amorphous SiO2 with 4.1 OH/nm², band of the O-H stretch of hydrogen-bonded OH bonded to Si (the highest in wavenumber of 3 such; one mode per cell) at the reacting site after the step O-H* + SiMe3(OMe) → O-SiMe2(OMe)* + CH4, 1.5 nm² supercell
functional: DFT-PBEsol
remark: such values missed their lab check in r2SCAN+rVV10; one small patch, and a learned potential made the glass; the product may have lower forms
vibrational frequency in the harmonic approximation: 3176 1/cm

amorphous InGaZnO4 with 6.9 OH/nm², band of the Ga-O stretch of OH bonded to Ga (the lower in wavenumber of 2 such; one mode per cell) at the reacting site before the step O-H* + TiCl4 → O-TiCl3* + HCl, 1.2 nm² supercell
functional: rev-vdW-DF2
remark: such values missed their lab check in r2SCAN+rVV10; one small patch, and a learned potential made the glass
vibrational frequency in the harmonic approximation: 585 1/cm

clean Rh(111), band of the umbrella of CH3 bonded to O (one mode per cell) at the reacting site before the step OMe* + H* → MeOH (earlier: MeOH dissociates at a bond to H), 1.0 nm² supercell
functional: DFT-PBEsol
remark: such values missed their lab check in r2SCAN+rVV10
vibrational frequency in the harmonic approximation: 1374 1/cm

bare GaN(10-10), gain peak (mostly the rock of CH3 bonded to N; the 3rd highest in wavenumber of 4 such) in the infrared difference spectrum (after less before, reacting groups only, field normal to the surface, 20 cm-1 line width) of the step Hf(NMe2)4 → Hf(NMe2)3* + NMe2*, 1.0 nm² cell
functional: r2SCAN+rVV10
remark: the product may have lower forms
vibrational frequency in the harmonic approximation: 1171 1/cm

monoclinic ZrO2, zirconium-site silicon next to zirconium-site silicon, charge 0, C1 symmetry, local vibrational mode: the 3rd highest of 3
functional: DFT-r2SCAN
remark: its lab check passed, but had no case like this
vibrational frequency in the harmonic approximation: 859 1/cm
ω_harm (72-site cell, 1 k-point): 867 1/cm
harmonic LVM frequency (²⁸Si → ³⁰Si at both defect Si atoms): 856 1/cm

H-terminated Si(110) (apart from the reaction site), loss peak (mostly the Ge-H stretch of GeH bonded to three Si) in the infrared difference spectrum (after less before, reacting groups only, field normal to the surface, 20 cm-1 line width) of the step Cl* + H* → HCl(g) (at two top atoms that face each other across a trough (Ge-Cl and Ge-H)), 1.3 nm² supercell
functional: r2SCAN+rVV10
remark: the product may have lower forms
vibrational frequency in the harmonic approximation: 2098 1/cm

clean Ir(111), band of the umbrella of CH3 bonded to C (2 modes per cell) at the reacting site after the step ZnEt2 → ZnEt* + Et*, 1.0 nm² supercell
functional: rev-vdW-DF2
remark: such values missed their lab check in r2SCAN+rVV10; the product may have lower forms
intensity-weighted centroid of the harmonic frequencies: 1355 1/cm

Ge(100)-(2×1), with one H on each dimer atom, band of the N-C stretch of CH2 bonded to C and N (mixed with the rock of CH3 bonded to N; the higher in wavenumber of 2 such; one mode per cell) at the reacting site after the step Ge-H* + Hf(NEtMe)4 → Ge-Hf(NEtMe)3* + HNEtMe, 1.3 nm² cell
functional: rev-vdW-DF2
remark: the product may have lower forms
vibrational frequency in the harmonic approximation: 1231 1/cm

m-HfO2(-111) surface without adsorbates, band of the antisymmetric N-C stretch of CH3 bonded to N (mixed with the rock of CH3 bonded to N; the higher in wavenumber of 2 such; one mode per cell) at the reacting site after the step SiMe2(NMe2)2 → SiMe2(NMe2)* + NMe2*, 1.3 nm² supercell
functional: r2SCAN+rVV10
remark: such values missed their lab check in r2SCAN+rVV10; the product may have lower forms
vibrational frequency in the harmonic approximation: 1159 1/cm

4H-SiC [P63mc], vanadium (V, which isn't a vacancy) on Si's site next to interstitial C, 4H polytype, charge +3, Cs symmetry, local vibrational mode: the highest of 4, an asymmetric C-C-C stretch
functional: HSE06 at r2SCAN's lattice
vibrational frequency in the harmonic approximation: 1420 1/cm

zinc-blende InP [F-43m], phosphorus-site carbon next to a phosphorus-on-indium antisite, charge -1, C3v symmetry, local vibrational mode: the highest of 6, mainly a stretch of P-C
functional: HSE06 at r2SCAN's lattice
ω_harm (64-site cell, 1 k-point): 804 1/cm

a-Si3N4 surface model with NH2 and NH terminations (areal densities of 4.3 and 4.3 nm⁻², respectively), band of the antisymmetric C-H stretch of CH3 bonded to N (the 2nd highest in wavenumber of 3 such; 4 modes per cell) at the reacting site after the step N-H* + Hf(NMe2)4 → N-Hf(NMe2)3* + HNMe2, 1.2 nm² supercell
functional: r2SCAN+rVV10
remark: such values missed their lab check in r2SCAN+rVV10; one small patch, and a learned potential made the glass; the product may have lower forms
intensity-weighted centroid of the harmonic frequencies: 3039 1/cm
anharmonic wavenumber estimated from a Morse potential: 2907 1/cm
harmonic frequency of the deuterated isotopologue (D replacing H): 2249 1/cm

hydroxylated α-Al2O3(0001) surface with 15.3 bridging OH groups per nm², band of the Si-O stretch of O bonded to two Al and Si (mixed with the bend of OH bonded to two Al; skeletal bend at Si bonded to three C and O; one mode per cell) at the reacting site before the step O-SiMe3* + AlMe3 → O-AlMe2* + SiMe4 (earlier: SiMe3(NMe2) binds at O-H and loses NMe2 as HNMe2), 1.4 nm² supercell
functional: DFT-PBEsol
remark: such values missed their lab check in r2SCAN+rVV10
vibrational frequency in the harmonic approximation: 903 1/cm

H2S/zb-ZnS(110) (one molecule per top-layer Zn, 1/3 dissociated into SH and H), band of the wag of SH2 bonded to Zn (mixed with the rock of SH2 bonded to Zn; the higher in wavenumber of 2 such; one mode per cell) at the reacting site after the step S-H* + HfCl4 → S-HfCl3* + HCl, 1.2 nm² supercell
functional: DFT-PBEsol
remark: the product may have lower forms
vibrational frequency in the harmonic approximation: 569 1/cm

Mo(110), with half a layer of O in threefold hollows (2×1), band of the antisymmetric N-H stretch of NH2 bonded to Mo and N (one mode per cell) at the reacting site after the step N2H4 → NHNH2* + H* (N2H4 dissociates at a bond to H), 1.1 nm² cell
functional: rev-vdW-DF2
remark: such values missed their lab check in r2SCAN+rVV10; the product may have lower forms
vibrational frequency in the harmonic approximation: 3328 1/cm

cubic CdTe, tellurium vacancy next to an interstitial hydrogen atom, charge +1, C2v symmetry, local vibrational mode: the 3rd highest of 3, a bend or wag of H across its bonds to Cd and Cd
functional: DFT-r2SCAN
vibrational frequency in the harmonic approximation: 508 1/cm
ω_harm (64-site cell, 1 k-point): 514 1/cm
harmonic frequency with the defect's H replaced by D: 360 1/cm